Calculated properties

rhombohedral Lu2YAlO6 (R-3) | PBEsol | V/N: 12.2 Å^3/atom
monoclinic MoPt3S8 (C2/m) | r2SCAN+rVV10 | V/N: 18.8 Å^3/atom
tetragonal HgInGa4Se8 (P-42m), -0.5% isotropic strain within the (001) plane | CHGNet 0.3.0 (machine-learned potential) | V/N: 27.2 Å^3/atom
Y2ScNi9 (R-3m), at 1.5 GPa | MACE-MPA-0 (machine-learned potential) | V/N: 14.0 Å^3/atom
Pb4CdS5 (I4/mmm) | r2SCAN | V/N: 25.7 Å^3/atom
rhombohedral PbGe4 (R-3m) | PBEsol | V/N: 25.6 Å^3/atom
monoclinic AgZnBi (C2/m), -1.2% isotropic strain within the (010) plane | PET-OMat-S (machine-learned potential) | V/N: 22.9 Å^3/atom
rhombohedral Ti3AlTe6 (R-3) | r2SCAN | V/N: 25.7 Å^3/atom
Hf2Sn3S4Se6 (P3m1), +1.5% biaxial strain in the (0001) plane | r2SCAN+D3(BJ) | V/N: 25.1 Å^3/atom
tetragonal Co5CuAl4 (P4/mmm), at 10 gigapascals | rVV10 | V/N: 11.1 Å^3/atom
Nb2NiBi (P21/m), +0.5% biaxial strain in the (010) plane | r2SCAN | V/N: 18.4 Å^3/atom
rhombohedral Co2RhAl4 (R-3m) | r2SCAN | V/N: 13.3 Å^3/atom
monoclinic MgBeZn2Se4 (C2) | PBEsol | V/N: 21.8 Å^3/atom
orthorhombic CdHg2S2Se (Cmc21), at 3 gigapascals | r2SCAN | V/N: 25.8 Å^3/atom
orthorhombic Hf2FeCo2 (Immm) | SevenNet-l3i5 (machine-learned potential) | V/N: 15.2 Å^3/atom
TlIrCrO6 (P312) | PBEsol (remark: doubtful) | V/N: 11.8 Å^3/atom